formula  symmetry  system  theory  remark  result
Y2Hf4C3N3  P2/m  1 + 1 superlattice  r2SCAN  -  formation energy from the elements -1.6 eV atom⁻¹
Al3Ru2  I4/mmm, tetragonal  -  r2SCAN  -  cell parameter a 3.075 Å; unit-cell edge length c 14.30 Å; mass density 6.954 g/cm3; ⟨d_NN⟩ 2.541 Å; Ru–neighbour distance averaged over the 14 closest atoms 2.774 Å
NiCoLa2  P-3m1, trigonal  1/1 SL  HSE06  doubtful: it includes the strain energy of another functional's geometry  formation energy from the elements 0.0 eV atom⁻¹
InAlK2Sb2  Cm, monoclinic  1/1 SL  HSE06  -  hole conductivity effective mass (directional harmonic mean) 0.463 m₀
GaNi3Te2  -  atomically thin sheet, 180°-twisted bilayer, Te-on-Te stacking  rVV10  -  work function φ 4.4 eV
Sn2Co4CuMn  P4/mmm, tetragonal  1/1 SL  PBEsol  -  DOS within ~0.4 eV of E_F 1.016 states/eV per atom; DOS spin polarization near E_F 5.09 %; VRH shear modulus G 71.47 GPa; aggregate Young's modulus Y (VRH) 189.9 GPa; elastic tensor component C11 268.9 GPa; elastic tensor component C12 102.8 GPa
Pt4Ti  R-3m, rhombohedral  -  SevenNet-0 (machine-learned potential)  -  VRH shear modulus G 24.02 GPa; aggregate Young's modulus Y (VRH) 68.51 GPa; elastic tensor component C11 201.3 GPa; elastic tensor component C12 148.9 GPa; elastic tensor component C13 114.2 GPa; elastic tensor component C33 234.6 GPa
RhIrMoTa  Pmmm, orthorhombic  -  HSE06  -  formation energy from the elements -0.5 eV atom⁻¹
Ag2CaGe2  I4/mmm, tetragonal  -  MGGAC  -  computed E_gap 0.0 eV
MoCrP2  P-6m2, hexagonal  2/2 SL  r2SCAN  -  formation energy from the elements -0.5 eV atom⁻¹
UCaSi4  I-4m2, tetragonal  1/1 SL  PET-OMat-S (machine-learned potential)  -  mean atomic volume 19 Å³/atom
AgAu4Nb  P4/mmm, tetragonal  -  PET-MAD-S 1.6 (machine-learned potential)  -  formation energy from the elements -0.1 eV atom⁻¹